{"formula": "Ba₂LaRuO₆", "sg": "P1̄", "case": "sodium-for-barium substitution, 1 of 6 replaced", "xc": "HSE06 hybrid DFT", "remark": "not the ground state; doubtful", "theoretical largest Eg near the Fermi energy [eV]": 0.683}
{"formula": "NpS₂", "sg": "P4/nmm", "xc": "DFT (PBEsol)", "atomic volume [Å³ per atom]": 18.4}
{"formula": "(112̄0)-oriented TlCoBiCl₆ surface", "sg": "P312", "case": "10.0-Å-thick slab", "xc": "HISS", "net spin moment [μB/atom]": 0.33}
{"formula": "NiC2O4", "sg": "P21/c", "xc": "DD-RSH-CAM", "remark": "not the ground state; doubtful: the step to a band edge, which was taken from another method's bands, may not hold here", "theoretical largest Eg near the Fermi energy [eV]": 6.460, "theoretical gap between the highest occupied and lowest unoccupied levels [eV]": 6.460}
{"formula": "Hg₅O₄Br₂", "sg": "Ibam", "case": "neutral bromine on the mercury site (site 3 of 3), 44-atom supercell", "xc": "DFT (PBEsol)", "average outward displacement of the defect's nearest neighbors [Å]": -0.071, "maximum host-atom displacement [Å]": 0.310}
{"formula": "Rb2ZrBrCl5", "sg": "I4mm", "xc": "HSE06 hybrid DFT", "mass density [g/cm^3]": 3.004, "average nearest-neighbour interatomic distance [Å]": 2.755, "lattice parameter a [Å]": 7.385, "unit-cell edge length c [Å]": 10.53, "avg. NN distance (Br) [Å]": 2.645, "avg. NN distance (Cl) [Å]": 2.462}
{"formula": "(100)-oriented PtNi₆Zn₂ surface", "sg": "C2/m", "case": "3.8-Å-thick slab", "xc": "HSE06 hybrid DFT", "remark": "doubtful: it includes the strain energy of another functional's geometry", "specific surface energy [J/m^2]": 1.31}
{"formula": "Li₂RaGeSe₄", "sg": "I4̄2m", "xc": "PBE0-1/3", "theoretical energy gap [eV]": 3.76}
{"formula": "Ta₄AlC₃", "sg": "P6₃/mmc", "case": "lanthanum-for-tantalum substitution (6-fold site), 12.5% La doping", "xc": "r2SCAN+SOC", "DOS within ~0.4 eV of EF [states/eV per atom]": 0.258}
{"formula": "Ti₈Ir₂Ga", "sg": "C2/m", "xc": "r2SCAN+D3(BJ)+SOC", "remark": "doubtful: it includes the strain energy of another functional's geometry", "formation energy from the elements [eV per atom]": -0.53}
{"formula": "Sr2SbBr", "sg": "R-3m", "case": "(11-20) surface, 4.7 Å film", "xc": "BEEF-vdW", "conduction band minimum below the vacuum level [eV]": 3.06}
{"formula": "(101̄1)-oriented TaPd₃ surface", "sg": "P6₃/mmc", "case": "13.2-Å-thick slab", "xc": "HSE03", "theoretical energy gap [eV]": 0.00}
{"formula": "TiAl5", "sg": "Cmmm", "case": "(100) surface, 7.9 Å film", "xc": "r2SCAN meta-GGA", "DOS within ~0.2 eV of EF [states/eV per atom]": 0.613}
{"formula": "Sb4S3Te3", "sg": "P2/m", "case": "sheet, 1 layer", "xc": "rMS-RPBEl", "remark": "doubtful: the gap is so narrow that the bands may be crossed or inverted", "theoretical direct gap Eg,dir [eV]": 0.300}
{"formula": "ordered Ga₀.₅Al₀.₅Te₀.₅S₀.₅", "sg": "P3m1", "case": "bismuth-for-tellurium substitution, 1 of 9 replaced", "xc": "rVV10", "substitutional energy [eV]": 1.34}
{"formula": "Cs₅CuBi₂", "sg": "R3̄m", "xc": "BEEF-vdW", "atomic volume [Å³ per atom]": 51.1}